At the DFT-HSE06 level, the barium palladium sulfide BaPdS2 (Cmcm, no. 63) shows a theoretical band gap of 1.2 eV.
According to DFT-HSE06, Ho2O2(CN2) (P-3m1, no. 164) (remark: 4f levels left out) has a theoretical band gap of 5.2 eV.
According to DFT-HSE06, K4OsO4 (I4/m) has a theoretical band gap of 2.3 eV.
At the DFT-HSE06 level, C34H28CaN2O8P2 (C2, no. 5) shows a theoretical band gap of 3.7 eV.
According to DFT-HSE06, LiSrLa3FeO8 (Amm2, no. 38) has a theoretical band gap of 3.2 eV.
At the DFT-HSE06 level, the strontium copper palladium fluoride SrCuPdF6 (P312, no. 149) shows a theoretical band gap of 4.1 eV.
At the r²SCAN+rVV10 level, the iron thorium bromide FeThBr (P-3m1, no. 164) shows a theoretical band gap of 0.0 eV.
At the DFT-HSE06 level, Cu6Zn3Sn3Se4S8 (Cm, no. 8) shows a theoretical band gap of 0.9 eV.
At the DFT-HSE06 level, K2BaCeS4 (Imma) shows a theoretical band gap of 2.0 eV.
According to DFT-HSE06, GdIrI6 (C2) has a theoretical band gap of 2.5 eV.
According to DFT-HSE06, KAgB2Br8 (R-3, no. 148) has a theoretical band gap of 4.7 eV.
At the DFT-r2SCAN level, the Ni-Ga-Sn compound Ni5Ga2Sn (I4/mmm, no. 139) shows a theoretical band gap of 0.0 eV.
At the DFT-HSE06 level, the strontium scandium indium bromide SrScInBr6 (P-31c, no. 163) shows a theoretical band gap of 3.0 eV.
According to DFT-HSE06, KCd2IO6 (R3) has a theoretical band gap of 2.9 eV.
At the DFT-HSE06 level, CoV(PO4)2 (P21/m) shows a theoretical band gap of 2.1 eV.
At the DFT-HSE06 level, AgAuH2F8 (C2/m) shows a theoretical band gap of 1.9 eV.
At the DFT-HSE06 level, Ba2CuTeO6 (C2/m, no. 12) shows a theoretical band gap of 3.4 eV.
According to DFT-HSE06, La3Sb3N (C2/m) has a theoretical band gap of 0.0 eV.
According to r²SCAN+U, NaFe(SeO3)2 (Pnma, no. 62) has a theoretical band gap of 2.5 eV.
At the DFT-HSE06 level, Mg3Fe4Mo6O24 (P-1) shows a theoretical band gap of 1.9 eV.
At the DFT-HSE06 level, the calcium manganese arsenide Ca2MnAs2 (Ibam, no. 72) shows a theoretical band gap of 1.9 eV.
According to DFT-HSE06, Tl2SbF5 (Cmcm, no. 63) has a theoretical band gap of 4.4 eV.
According to DFT-HSE06, the yttrium selenide Y2Se3 (Fddd, no. 70) has a theoretical band gap of 2.1 eV.
According to DFT-HSE06, Tl2TiI2Br4 (I4/mmm) has a theoretical band gap of 1.9 eV.
At the DFT-HSE06 level, the barium copper tin selenide BaCuSnSe3 (P2_1/m, no. 11) shows a theoretical band gap of 0.0 eV.
At the DFT-HSE06 level, C8H12CdN10O2 (Cc) shows a theoretical band gap of 5.7 eV.
At the DFT-r2SCAN level, the yttrium ruthenium boride YRuB4 (Pbam, no. 55) shows a theoretical band gap of 0.0 eV.
At the DFT-HSE06 level, the potassium scandium phosphide K3ScP2 (Ibam, no. 72) shows a theoretical band gap of 1.9 eV.
According to DFT-HSE06, CuClF10 (P2_1/c, no. 14) has a theoretical band gap of 1.8 eV.
According to DFT-HSE06, the potassium lanthanum uranium selenide K2La2USe6 (C2/m, no. 12) has a theoretical band gap of 2.6 eV.
According to DFT-r2SCAN, Ba2GeO4 (P2_1/c, no. 14) has a theoretical band gap of 4.1 eV.
According to DFT-HSE06, the yttrium bismuth indium oxide YBi2InO6 (P2_1/c, no. 14) has a theoretical band gap of 4.0 eV.